DFT results

Li4AlGa3Se8 [I-4m2] by PET-MAD-S 1.6 (machine-learned potential) => formation energy per atom -1.09 eV/atom
CaMn3V4O12 [#204], substitutional S impurity at the O site, substituted fraction x = 1/24 by HISS => total magnetic moment per cell 38 μB, maximum spin magnetic moment on a single atom 3.866 μB
double perovskite strontium aluminum tantalate, substitutional Rh impurity at the Ta site, substituted fraction x = 1/4 by hybrid DFT (HSE06) => total magnetic moment per cell 2 μB, maximum spin magnetic moment on a single atom 1.169 μB
Mg2Cd3STe4 [R3m] by DFT (r2SCAN) => CBM effective mass 0.15 m_0
Mg2CoZn3 [R-3m] by PBEsol+DMFT => maximum long-time d-shell magnetic moment in the paramagnetic phase 0.212 μB, largest equal-time local magnetic moment of any d shell 1.332 μB
Ga2AlB2As5 [#8], substitutional Te impurity at the B site (site 1 of 2), substituted fraction x = 1/12 by DFT (r2SCAN) => calculated largest gap near EF 0.301 eV, calculated gap between the highest occupied and lowest unoccupied levels 0.000 eV
NbPt3Ni8 [P3m1], neutral B interstitial, 36-atom cell by BEEF-vdW => density of states within about 0.4 eV of the Fermi energy 1.243 states/eV per atom, spin polarization around the Fermi energy -26.65 %, total magnetic moment per cell 7.854 μB, maximum spin magnetic moment on a single atom 0.483 μB
Cs2PdH2 [#58] by HISS => calculated largest gap near EF 2.723 eV, calculated gap between the highest occupied and lowest unoccupied levels 2.723 eV